{"formula": "orthorhombic YPd", "sg": "No. 63", "xc": "r2SCAN meta-GGA", "ρ_calc [g/cm3]": 7.27, "signed distance to the hull of all other phases (positive above) [meV per atom]": -62, "cohesive energy [eV atom⁻¹]": 5.03, "total density of states (TDOS) at EF [per eV per atom]": 0.65}
{"formula": "Sr4Ga4Al3Ge16", "sg": "P-43n", "xc": "r2SCAN meta-GGA", "ρ_calc [g/cm3]": 5.03, "cohesive energy [eV atom⁻¹]": 3.69, "total density of states (TDOS) at EF [per eV per atom]": 0.171}
{"formula": "monoclinic Ga2TaNb3O12", "sg": "No. 8", "xc": "r2SCAN meta-GGA", "ρ_calc [g/cm3]": 6.54, "cohesive energy [eV atom⁻¹]": 6.38}
{"formula": "tetragonal MgGaAlSiN4", "sg": "No. 82", "xc": "r2SCAN meta-GGA", "ρ_calc [g/cm3]": 3.97, "signed distance to the hull of all other phases (positive above) [meV per atom]": 34, "cohesive energy [eV atom⁻¹]": 5.22}
{"formula": "cubic ordered Ga0.25Al0.75Sb", "sg": "No. 215", "xc": "r²SCAN+rVV10", "ρ_calc [g/cm3]": 4.56, "signed distance to the hull of all other phases (positive above) [meV per atom]": 3, "cohesive energy [eV atom⁻¹]": 3.40}
{"formula": "Zr2O3", "sg": "P-4m2", "xc": "r2SCAN meta-GGA", "ρ_calc [g/cm3]": 6.79, "signed distance to the hull of all other phases (positive above) [meV per atom]": 24, "cohesive energy [eV atom⁻¹]": 7.36, "total density of states (TDOS) at EF [per eV per atom]": 0.13}
{"formula": "orthorhombic V2RhIr", "sg": "No. 38", "xc": "r2SCAN meta-GGA", "ρ_calc [g/cm3]": 12.20, "signed distance to the hull of all other phases (positive above) [meV per atom]": -2, "cohesive energy [eV atom⁻¹]": 6.01, "total density of states (TDOS) at EF [per eV per atom]": 0.39}
{"formula": "orthorhombic Rb10Cu2Cd3Sn3Sb2", "sg": "No. 63", "xc": "r2SCAN meta-GGA", "ρ_calc [g/cm3]": 4.02, "signed distance to the hull of all other phases (positive above) [meV per atom]": 32, "cohesive energy [eV atom⁻¹]": 1.99}
{"formula": "monoclinic ZrSe3", "sg": "No. 11", "xc": "r²SCAN+rVV10", "ρ_calc [g/cm3]": 5.66, "signed distance to the hull of all other phases (positive above) [meV per atom]": -62, "cohesive energy [eV atom⁻¹]": 4.76}
{"formula": "rhombohedral LiBiTe2", "sg": "No. 166", "xc": "r²SCAN+rVV10", "ρ_calc [g/cm3]": 6.68, "signed distance to the hull of all other phases (positive above) [meV per atom]": 6, "cohesive energy [eV atom⁻¹]": 2.90}
{"formula": "monoclinic Na3Sm5Rh5Ta3O24", "sg": "No. 11", "xc": "r2SCAN meta-GGA", "ρ_calc [g/cm3]": 7.96, "signed distance to the hull of all other phases (positive above) [meV per atom]": 22}
{"formula": "cubic Zr3Tl", "sg": "No. 221", "xc": "r²SCAN+rVV10", "ρ_calc [g/cm3]": 8.98, "cohesive energy [eV atom⁻¹]": 5.25, "total density of states (TDOS) at EF [per eV per atom]": 0.725}